crystal, system, theory, remark, reaction enthalpy at 298 K [eV]
reaction MoO2Cl2(g) + 1/2 chd(g) → Mo(s) + 1/3 C6H6(g) + CO2(g) + 2 HCl(g), "chd: 1,3-cyclohexadiene", ωB97M-V with measured sublimation enthalpies, this method missed its lab check, -0.48